First-principles data

According to ωB97M-V//ωB97X-D3(BJ), the gas-phase ligand-exchange reaction Ga(CH3)3 + SiCl4 → Ga(CH3)2Cl + SiCl3CH3 (remark: not checked against measurements) has an enthalpy of activation at 298 K (singlet pathway, from separated reactants) of 102.0 kJ mol⁻¹.

At the CCSD(T)//PBE0-D3(BJ) level, the gas-phase reaction Pd(acac)2 + HF → PdF(acac) + Hacac (acac: acetylacetonato) (remark: not checked against measurements; the saddle lies below the separated products; the barrier from the reactants' complex may be much higher) shows a single-step enthalpy barrier at 298 K from separated reactants of 74.3 kJ mol⁻¹.

At the PBE0-D3(BJ) level, the gas-phase reaction PH2(OEt) → PH3 + MeCHO (remark: not checked against measurements) shows a one-step activation enthalpy at 298 K of 307.8 kJ mol⁻¹ and an entropy of activation at 298 K and 1 bar (one step) of 0 J/(mol K).

According to CCSD(T)//ωB97X-D3(BJ), the gas-phase proton-transfer reaction AlH(CH3)2 + HCl → AlH(CH3)Cl + CH4 (remark: the same calculation in ωB97M-V missed its lab check on activation energies) has an enthalpy of activation at 298 K (singlet pathway, from separated reactants) of 3.6 kJ mol⁻¹.